Simulation summary

At the r2SCAN level, Y2Zn2Al [P4/mbm, no. 127] shows a density of states within about 0.4 eV of the Fermi level of 0.767 states/eV per atom. At the PBEsol level, a neutral interstitial B atom (B_i) in Mg2Au9Zn [P4/mmm, no. 123] (24-atom simulation cell) shows a density of states within about 0.4 eV of the Fermi level of 0.287 states/eV per atom. At the r²SCAN+SOC level, SrPd3Au2 [P6/mmm] shows a density of states within about 0.4 eV of the Fermi level of 0.544 states/eV per atom. At the r2SCAN level, the neutral P vacancy (V_P) (next to 4 Mn) in La2Mn3RhP4 [P-4m2, no. 115] (30-atom simulation cell) shows a density of states within about 0.4 eV of the Fermi level of 0.615 states/eV per atom, a spin polarisation near the Fermi level of -8.52 %, a net spin moment of the cell of 33.02 μB and a largest spin moment on one atom of 3.616 μB. At the HISS level, TaRuNiCu [Pmmm] shows a density of states within about 0.4 eV of the Fermi level of 0.234 states/eV per atom. According to optB88-vdW, Ru2Cu7Al3 [P3m1, no. 156] has a density of states within about 0.4 eV of the Fermi level of 0.482 states/eV per atom. At the PBEsol level, HfTa5W6 [C2/m, no. 12] shows a density of states within about 0.4 eV of the Fermi level of 0.868 states/eV per atom. At the PBEsol level, N replacing C (N_C) (site 1 of 4) in Ta6TiC7 [R-3m, no. 166] (3.57% N-doped) shows a density of states within about 0.4 eV of the Fermi level of 0.304 states/eV per atom. According to r2SCAN, Ni replacing Co (Ni_Co) (site 5 of 6) in Co3Ag2 [P3m1, no. 156] (5.56% Ni-doped) has a density of states within about 0.4 eV of the Fermi level of 0.688 states/eV per atom, a spin polarisation near the Fermi level of -62.27 %, a net spin moment of the cell of 32.53 μB and a largest spin moment on one atom of 2.045 μB. At the LDA level, Ni2PdSn4 [C2/m] shows a density of states within about 0.4 eV of the Fermi level of 0.373 states/eV per atom. At the r²SCAN+rVV10 level, the neutral In vacancy (V_In) in Mg3Au2In [Pmc21, no. 26] (24-atom simulation cell) shows a density of states within about 0.4 eV of the Fermi level of 0.313 states/eV per atom. According to optPBE-vdW, a neutral Au-on-Cu antisite (next to 1 Al, 8 Au and 5 Cu) in Au5Cu4Al [P4/mmm] (40-atom cell) has a density of states within about 0.4 eV of the Fermi level of 0.286 states/eV per atom. According to HSE06, Pb replacing Al (Pb_Al) (next to 3 N) in Ga3Al3N4As2 [P3m1, no. 156] (substituted fraction x = 1/9) has a density of states within about 0.4 eV of the Fermi level of 0.066 states/eV per atom. At the HISS level, Ga replacing Sn (Ga_Sn) (7-fold site) in Co3Sn7 [Im-3m, no. 229] (substituted fraction x = 1/28) shows a density of states within about 0.4 eV of the Fermi level of 0.248 states/eV per atom. According to PBEsol, a neutral Be interstitial (Be_i) in Sr2BeP2 [Cmc21, no. 36] (30-atom simulation cell) has a density of states within about 0.4 eV of the Fermi level of 0.204 states/eV per atom. At the PBEsol level, LaRhAsO [P4/nmm, no. 129] shows a density of states within about 0.4 eV of the Fermi level of 0.490 states/eV per atom. According to vdW-DF3-opt2, Bi substituting for Si in Ta4SiSe8 [F-43m] (1 in 4) has a density of states within about 0.4 eV of the Fermi level of 0.552 states/eV per atom. At the PBEsol level, VWCr2 [Fm-3m, no. 225] shows a density of states within about 0.4 eV of the Fermi level of 0.592 states/eV per atom. At the r²SCAN+D3(BJ) level, AgAl6 [R-3m, no. 166] shows a density of states within about 0.4 eV of the Fermi level of 0.310 states/eV per atom. According to r²SCAN+D3(BJ)-ATM, TiCu7Al5 [C2, no. 5] has a density of states within about 0.4 eV of the Fermi level of 0.334 states/eV per atom. At the r2SCAN level, MnFe5Ni6 [P4/mmm] shows a density of states within about 0.4 eV of the Fermi level of 0.637 states/eV per atom, a spin polarisation near the Fermi level of -54.97 % and a largest spin moment on one atom of 3.652 μB. According to BEEF-vdW, the neutral Al vacancy (V_Al) in Ti7Al [Fm-3m, no. 225] (32-atom simulation cell) has a density of states within about 0.4 eV of the Fermi level of 1.614 states/eV per atom. According to SOGGA, F substituting for C in Ti2AlC MAX phase [P63/mmc] (1 in 8) has a density of states within about 0.4 eV of the Fermi level of 0.456 states/eV per atom. According to WC, a neutral Sb-on-P antisite defect (Sb_P) in In6P2As3Sb [P2/m, no. 10] (24-atom simulation cell) has a density of states within about 0.4 eV of the Fermi level of 0.462 states/eV per atom.